With DFT (r2SCAN), we obtain for $\mathrm{O_{i}}$ diffusion in ZrB$_{2}$ (zirconium boride) (P6/mmm, #191) (O adjacent to 2 B at the highest saddle for diffusion parallel to the (001) plane) a d$_{min}$(O-B) of 1.41 angstrom, a distance from O to the nearest ideal B lattice site of 1.10 angstrom and an O jump distance of 1.18 angstrom.